## the aqueous oxidation of the Si-B bond of SiH2(OH)-BH3⁻ (a cluster model of boron-doped silicon) by H2O2 with NH3, 3 further explicit waters, etchant at 1 mol/L, its parts already together, one-step oxidation
B3LYP-D4/C-PCM results
remark: this method missed its lab check
Gibbs free energy at 25 °C of the upper point relative to the lower point (points taken from the ωB97M-V barrier): 100.9 kJ mol⁻¹

## dissociation of adsorbed Si2Cl6 into adsorbed SiCl2SiCl3 and Cl on the Br-covered, Si-terminated Mo3Si(110) surface (5.9 Br nm⁻²), slab area 1.35 × 10⁻¹⁴ cm² per cell
RPBE//rev-vdW-DF2 results
remark: DFT didn't follow the whole path; the reactant is unbound in this method, so this means little
activation energy from the adsorbed reactant: 2.26 eV

## amorphous In-Zn oxide (In:Zn = 5:1), In atom (bonded to 5 O at 2.07 to 2.15 Å) (the higher in coupling of 2 such), defect-free, quenched sample 4
HSE06 on r2SCAN geometries results
remark: such values missed their lab check, which had only other elements; a learned potential made the glass
¹¹⁵In C_Q: 234 MHz

## fluorinated MgO(111), 13.1/nm² bridging F, 6.6/nm² adsorbed HF, periodic surface cell, 0.92 nm² in area
r2SCAN+rVV10 results
remark: a rebuilt layer, which a real surface needn't reach; from a provisional projection
arithmetic mean of the H-O ICOHP over added H atoms bonded to 1 O: -9.42 eV
mean ICOBI per H–O bond, added H with 1 O neighbors: 0.75

## amorphous In2O3, O atom (bonded to 4 In; 3.12 Å from the defect) at an O vacancy (charge 0; the missing O was bonded to 4 In; nearest metals In at 2.0 Å, In at 2.1 Å, In at 2.3 Å, In at 2.8 Å and In at 3.4 Å)
LAK on r2SCAN geometries results
remark: such values missed their lab check; a learned potential made the glass; the structure isn't a minimum in HSE06; it may ionize in a larger cell
¹⁷O quadrupole coupling constant (C_Q): -1.89 MHz

## low-cristobalite SiO2(101) with 4.9 single silanol groups per square nanometre, reaction O-H* + Co(MeCp)2 → O-Co(MeCp)* + MeCpH (first ligand exchange), slab model with a 1.63 nm² lateral cell
r2SCAN+rVV10 results
remark: this method missed its lab check on barriers; a spin crossing wasn't calculated
barrier height referenced to the adsorbed state: 1.06 eV
saddle-point energy relative to the separated reactants: 0.23 eV
Eb,rev from an intermediate state: 0.17 eV

## BCl3 on unpassivated amorphous Al2O3, coverage 0.90 per nm², reacted: split into BCl2 (on Al and O) and Cl (on Al), 1 B-Cl bond opened
HSE06-D3//r2SCAN+rVV10 results
remark: not checked against measurements; one small patch, and a learned potential made the glass; other products may be lower
reactive adsorption energy from the gas (negative if exothermic): -3.37 eV

## anatase TiO2 (I41/amd) with Sn on 1.56% of the Ti sites (4.6×10²⁰ cm⁻³), periodic array of neutral dopants, at the undoped r2SCAN lattice, no spin-orbit coupling
TASK on r2SCAN geometries results
remark: not checked against measurements
number of mobile carriers per dopant in the bands of the host: 0.00

## the aqueous cleavage of the Si-O bond of Si(OSiH3)(OH)2-OH (a cluster model of SiO2) by F⁻ with NH4⁺, 3 further explicit waters, etchant at 1 mol/L, its parts already together, associative path
LC-ωPBE-D3(BJ)/SMD//B3LYP-D4 results
remark: this method missed its lab check
Gibbs free energy of the reactant complex relative to the separated reactants at 25 °C: 12.6 kJ mol⁻¹
free energy of the Si–F bond-forming transition state TS1 relative to the isolated reactants at 25 °C: 45.8 kJ mol⁻¹
Gibbs energy change from the separated reactants to the first intermediate (adduct) at 25 °C: 25.3 kJ mol⁻¹
Gibbs free energy change from the isolated reactants to the second transition state (involving 2 H transfers) at 25 °C: 51.9 kJ mol⁻¹
G_rel of intermediate 2 (adduct, 25 °C, reference: reactants at infinite separation): 53.8 kJ mol⁻¹
Gibbs energy ΔG at 25 °C of transition state 3 (silicon–oxygen bond cleavage accompanied by hydrogen transfer) referenced to infinitely separated reactants: 62.0 kJ mol⁻¹

## clean, fully strained Si0.5Ge0.5(001)-2×1, lattice-matched in plane to Si (strain −2.0%), reaction PH3(g) → PH2* + H* (dissociative adsorption; PH2 goes to the Si atom and H to the Ge atom) at the two atoms of one dimer (bare Si and bare Ge), slab model with a 2.36 nm² lateral cell
transition-state theory on RPBE//r2SCAN+rVV10 results
remark: r2SCAN+rVV10 missed its lab check on barriers; one random arrangement of the alloy
base-10 logarithm of the per-site rate (s⁻¹, per free site) of barrier crossing from the gas at 1 Torr and 400 °C: 0.1
base-10 logarithm of the per-site rate (s⁻¹, per free site) of barrier crossing from the gas at 1 Torr and 600 °C: 0.6
base-10 logarithm of the per-site rate (s⁻¹, per free site) of barrier crossing from the gas at 1 Torr and 800 °C: 1.0
base-10 logarithm of the per-site rate (s⁻¹, per free site) of barrier crossing from the gas at 1 Torr and 1000 °C: 1.3
base-10 logarithm of the rate constant (s⁻¹) at 400 °C, with the adsorbed state as the initial state: 6.4
base-10 logarithm of the rate constant (s⁻¹) at 600 °C, with the adsorbed state as the initial state: 7.8

## polar orthorhombic HfO2 (Pca21, No. 29), O_i center, net magnetization 0 μB (q = +2), 1 μB (q = +1), metastable geometry for q = +2
HISS results
remark: a lower electronic state was found; one charge is never the lowest (negative U); such values missed their lab check
vertical transition energy for radiative electron capture, initial charge state +2: 1.17 eV
vertical excitation energy from the VBM to the defect level, initial charge state +2: 5.80 eV

## B on Si's site near the interface of pseudomorphic Si0.75Ge0.25 on Si(001), 7.6 Å into the Si0.75Ge0.25 from interface 1
DFT-HSE06 results
remark: one site in one model; shallow levels aren't counted
charge state with the lowest formation energy at every Fermi level in the Si0.75Ge0.25 gap: -1 e

## hexagonal La2O3 (P-3m1, No. 164), Ge_La-O_i, q = 0, S = 1/2, approximately C1 symmetry
DFT-HSE06 results
remark: this charge is never the stable one
total spin population on the Ge atoms: 0.00 electrons
total spin population on the La atoms: 0.00 electrons
total spin population on the O atoms: 1.01 electrons

## amorphous In-Zn-O with In:Zn = 1:2, O atom (bonded to 1 In and 3 Zn at 1.94 to 2.35 Å), quenched structure 5, no defects
DFT-r2SCAN results
remark: such values missed their lab check; a learned potential made the glass
¹⁷O quadrupole coupling constant (C_Q): -3.18 MHz
asymmetry parameter of the nuclear quadrupole interaction: 0.41

## the reaction SiCl4* → SiCl3* + Cl* on Si-terminated tetragonal WSi2(112) precovered with 14.5 Si per nm², 1.24 nm² cell
r2SCAN+rVV10//rev-vdW-DF2 results
remark: the same calculation in rev-vdW-DF2 missed its lab check on clean surfaces' barriers; the search may have missed a lower arrangement of the layer; the saddle is mainly another motion than the bond's breaking; the clean surface's value is doubtful; it binds differently on the clean surface
change in transition-state energy from the clean surface, with both energies relative to the gas: -0.05 eV

## amorphous InGaZnO4 surface carrying 6.9 × 10¹⁴ OH/cm², band of the O-H stretch of OH bonded to Ga (one mode per cell) at the reacting site after the step O-Si(SiCl3)Cl2* + H2O → O-Si(SiCl3)Cl(OH)* + HCl (earlier: Si2Cl6 binds at O-H and loses Cl as HCl; SiCl3 = trichlorosilyl), computational cell 1.2 nm² in area
DFT-PBEsol results
remark: such values missed their lab check in r2SCAN+rVV10; one small patch, and a learned potential made the glass; another conformer than in r2SCAN+rVV10; the product may have lower forms
harmonic frequency: 3696 cm⁻¹

## a shorted capacitor of wurtzite AlN (0001) between Ti-ended TiN(111) electrodes, 8 cation planes thick, rock-salt TiN strained to fit the film, abrupt single-domain model, with 1/3 N removed for each outermost cation at its top interface, polarized away from the top interface, at the interface that the polarization points toward
r2SCAN+rVV10 results
remark: not checked against measurements; the film reconstructed here
areal density of Al(film)–Ti(electrode) contacts: 36.0 per nm²
min. contact length (film Al to electrode Ti): 2.89 Å
mean interfacial bond length between film Al and electrode Ti: 2.89 Å

## amorphous In-Ga-Zn oxide (In:Ga:Zn = 1:2:1), O atom (of a hydroxyl; neighbours Ga at 1.89 Å (which has 4 O), Ga at 1.97 Å (5 O); H at 0.984 Å; 0.98 Å from the defect) at interstitial H (charge +1; as a hydroxyl; nearest metals Ga at 2.3 Å, Ga at 2.4 Å, In at 2.8 Å, Ga at 2.9 Å and In at 3.0 Å)
r2SCAN ΔSCF results
remark: a learned potential made the glass; includes a lasting rearrangement of the glass; without the cell's charged background, about 0.2 eV higher per unit of positive charge
ΔBE(O 1s) relative to the O mean in the defect-free film: 2.03 eV

## prereaction complex for gas-phase formation of RuClI(CO)3 and HCl from RuCl2(CO)3 and HI by protonolysis, in the singlet electronic state
ωB97M-V//ωB97X-D3(BJ) results
remark: not checked against measurements
ΔH(298 K) relative to separated reactants: -68.5 kJ mol⁻¹

## a single Ir adatom on bare wurtzite ZnO(10-10)
r2SCAN+rVV10 results
remark: this method missed its lab check on barriers; the adatom is metastable, as it's lower once it enters or rearranges the surface; it may sink or react before it hops; assumes that the spin changes freely along the path
activation energy for adatom hopping along the easiest direction: 0.393 eV
second-lowest directional hopping barrier for surface diffusion: 1.278 eV

## freestanding ZrO2 membrane with (111) faces and 5 cation layers, derived from the cubic Fm-3m polymorph, 1 HF(ads) per side per cell, cell area 45 Å²
r2SCAN+rVV10 results
remark: not checked against measurements; the film left that phase as it relaxed, and what it became depends on the search
average bond distance of surface fluorine coordinated by 1 cation: 1.93 Å
average net Bader charge of F with 1 cation neighbor at the surface: -0.71 e
average surface M–O_3c bond length: 2.17 Å
mean net Bader charge of surface O coordinated to 3 metal atoms: -1.33 e
average surface M–O_4c bond length: 2.23 Å
mean net Bader charge of surface O coordinated to 4 metal atoms: -1.35 e

## Si2N2O (Cmc21), B on Si's site next to N on O's site, charge +1, spin 1/2, about C1 symmetry, nucleus: Si with 1 O at 1.60 Å and 3 N at 1.70 to 1.81 Å, 2.68 Å from the atom with the most spin
r2SCAN on HSE06 geometries results
remark: the isotropic part lacks core polarization
isotropic hyperfine interaction with the ²⁹Si nucleus: -48.7 MHz
anisotropic ²⁹Si hyperfine constant b (A∥ = a + 2b): -4.54 MHz

## shorted FeCAP made of (001)-oriented Pca21 Hf0.5Zr0.5O2 and (111)-oriented, titanium-terminated TiN electrodes, 8 cation planes thick, ordered alloy, rock-salt TiN strained to fit the film, abrupt single-domain model, polarization counted from cubic fluorite, polarized from bottom to top, with one added H atom between cation planes 5 and 6 from the bottom, one per 79 Å², neutral cell
r2SCAN+rVV10 results
remark: not checked against measurements; the film became distorted at an interface
defect formation energy of the additional H, from H2 at 0 K, without corrections: -0.04 eV
Bader electron transfer ΔN (defect → bottom-electrode atoms): -0.04
Bader electron transfer ΔN (defect → top-electrode atoms): -0.03
Bader charge of the added H: -0.55 e

## amorphous Ga-Zn-O with Ga:Zn = 1:2, Zn atom (bonded to 4 O; 3.94 Å from the defect) at an O vacancy (charge +2; the missing O was bonded to 1 Ga and 3 Zn; nearest metals Zn at 2.1 Å, Ga at 2.3 Å, Zn at 2.5 Å, Zn at 2.7 Å and Zn at 2.9 Å)
LAK on r2SCAN geometries results
remark: such values missed their lab check; a learned potential made the glass; includes a lasting rearrangement of the glass
zinc-67 quadrupolar coupling C_Q: 27.5 MHz